Calculated properties

Calculations on C7H9BrCuN (C2/c) with r²SCAN+rVV10 yield a magnitude of C<sub>Q</sub>(Cu) of 32.8 MHz, a highest zero-field quadrupole resonance frequency of the Cu nuclei of 16.7 MHz, a V<sub>zz</sub> at the Br nucleus of -18.3 ×10²¹ V/m², a Br quadrupolar asymmetry parameter η<sub>Q</sub> of 0.47, a magnitude of C<sub>Q</sub>(Br) of 137 MHz and a highest zero-field quadrupole resonance frequency of the Br nuclei of 70.9 MHz.